First-principles data

According to HSE06 ΔSCF on r²SCAN+rVV10 geometries, a C atom (in C4H10O3P; bonded to 2 H, C and P) of reacted BuPO3H2 (split into C4H10O3P (on Si) and H (on O)) on dried amorphous SiO2, with strained, exposed Si and 1.4 free OH per nm² (coverage 0.69 per nm²) (remark: its lab check passed, but had no case like this; one small patch, and a learned potential made the glass; the surface is metastable, as it has a lower form; other products may be lower) has a BE(C 1s) relative to E_vac of the surface prior to adsorption (single-line experimental calibration) of 291.17 eV.